AlCo$_2$IrPt$_2$ (P4mm), lattice parameters set to Co$_2$Pt$_2$NiAl values by optB86b-vdW => density of electronic states g(E) within roughly 0.2 eV on either side of the Fermi level 1.043 states/eV per atom, spin polarization P close to the Fermi level -38.67 %, largest local magnetic moment (spin contribution) 1.789 μ_B
AlZn$_3$Zr$_2$ (Pmm2) by SG4 => density of electronic states g(E) within roughly 0.2 eV on either side of the Fermi level 0.539 states/eV per atom
MoN (P63/mmc), +0.5% uniaxial strain along [0001] by LDA (VWN) => density of electronic states g(E) within roughly 0.2 eV on either side of the Fermi level 0.389 states/eV per atom
ZrPdSn (P63mc) by MS1 => density of electronic states g(E) within roughly 0.2 eV on either side of the Fermi level 0.263 states/eV per atom, E − E(F$\bar{4}$3m) 71.11 meV atom⁻¹
NSc$_2$ (R$\bar{3}$m) by HSE06+D3(BJ) => density of electronic states g(E) within roughly 0.2 eV on either side of the Fermi level 0.556 states/eV per atom, G$_H$ 55.04 GPa, Hill-averaged Young's modulus 143.3 GPa, C11 275.3 GPa, C12 71.14 GPa, C13 36.85 GPa
InRhZn$_2$ (I$\bar{4}$m2) by vdW-DF2 => density of electronic states g(E) within roughly 0.2 eV on either side of the Fermi level 0.361 states/eV per atom, mean Fermi speed 6.078 10⁵ m/s
CuPtW$_2$ (P4/mmm) by r²SCAN (remark: doubtful) => density of electronic states g(E) within roughly 0.2 eV on either side of the Fermi level 0.770 states/eV per atom, mean Fermi speed 3.863 10⁵ m/s
NbCu2Pt (P4/mmm) by rev-vdW-DF2 => density of electronic states g(E) within roughly 0.2 eV on either side of the Fermi level 1.214 states/eV per atom, mean Fermi speed 3.096 10⁵ m/s
AlMoNi$_2$ (P4/mmm), lattice parameters set to MoRu$_2$Al values by LDA => density of electronic states g(E) within roughly 0.2 eV on either side of the Fermi level 1.053 states/eV per atom, mean Fermi speed 3.242 10⁵ m/s
MoMn2Al (Fm-3m), -1.5% biaxial strain in the (001) plane by r²SCAN (remark: doubtful) => density of electronic states g(E) within roughly 0.2 eV on either side of the Fermi level 0.427 states/eV per atom, mean Fermi speed 3.483 10⁵ m/s, spin polarization P close to the Fermi level -9.35 %, largest local magnetic moment (spin contribution) 3.428 μ_B, elastic strain energy 3.048 meV atom⁻¹, average in-plane normal stress (+ tensile, − compressive) -2.124 GPa
omega-phase Ti, uniaxial [0001] strain of -1.5% by TASK => density of electronic states g(E) within roughly 0.2 eV on either side of the Fermi level 0.690 states/eV per atom, mean Fermi speed 2.253 10⁵ m/s
NiAl2 (Fm-3m) by r²SCAN => density of electronic states g(E) within roughly 0.2 eV on either side of the Fermi level 0.417 states/eV per atom, mean Fermi speed 9.238 10⁵ m/s, isotropically averaged Drude plasma energy 8.105 eV, ρ$_{0λ}$ averaged over transport directions 7.261 10⁻¹⁶ Ω m²